First-principles data

Compound; Symmetry; Theory; Remark; Result
Pt2InGe; Pmmn; r2SCAN; metallic, and in good metals electrons carry most of the heat; "B/G 4.20; longitudinal acoustic velocity 3.88 km/s; transverse elastic wave velocity v_t 1.65 km/s; Debye-averaged speed of sound 1.87 km/s; Debye temperature 210 K; minimum lattice thermal conductivity 0.57 W/(m K)"
In2PaBr6; P21/c; r2SCAN+rVV10; -; net spin moment 0.11 μ_B/atom
Sr2CaNpN4; Fmm2; HSE06; -; calculated minimum direct energy gap 2.44 eV
Sr4P3; I-43d; r2SCAN+rVV10; -; "unscreened plasma energy of the conduction electrons 1.65 eV; lowest bulk plasmon energy 1.38 eV; transparency window width above the plasmon energy 0.00 eV; solar absorptivity of the opaque material 72 %; T_vis of a 10 nm film 89 %; average interband contribution to Im(ε) in the 800–2500 nm range 6.6"
V2P5O16; P2/c; HSE06; -; calculated energy gap for one spin direction 5.46 eV
La2Pd6Si; P-3m1; r2SCAN; -; "Si 3p PDOS per atom integrated over occupied states 2.6; occupied Si 3p band center relative to the Fermi level -4.15 eV"
HgCrSeO6; C2; r2SCAN shifted to the HSE06 gap; -; "refractive index n for 589 nm light polarised at 20° to the c axis 2.31; refractive index n along [010] at λ = 589 nm 2.57; refractive index for 589 nm light polarised at an angle of 24° to the a-axis 2.66"
ScNi9Ge2; P4/mmm; r2SCAN; -; "interband contribution to ε_2 at 3 eV 12; interband contribution to ε_2 at 5 eV 8.9"
Zr3Al2O; P4132; r2SCAN; -; "interband contribution to ε_2 at 0.5 eV 55; interband contribution to ε_2 at 0.75 eV 37; interband contribution to ε_2 at 1 eV 39; interband contribution to ε_2 at 1.25 eV 31; interband contribution to ε_2 at 1.5 eV 26; interband contribution to ε_2 at 2 eV 20"
TlFe2SnO6; P1; r2SCAN+U; -; calculated E_g 0.00 eV
Mn3TiSb2(PO4)6; P1; HSE06; -; largest absolute integrated magnetization in any Mn atomic sphere 4.16 Bohr magnetons
C6H6AgClN4O4; P-1; r2SCAN+rVV10; -; "mean Bader charge on silver atoms 0.63 e; mean Bader charge on carbon atoms 0.33 e; mean Bader charge on oxygen atoms -1.05 e; mean Bader charge on nitrogen atoms -0.81 e; mean Bader charge on hydrogen atoms 0.26 e; mean Bader charge on chlorine atoms 3.28 e"